Computed values

DFT-r2SCAN gives Rh$_3$F$_4$ (space group P$\bar{3}$, No. 147) a volume of 12 Å³ per atom.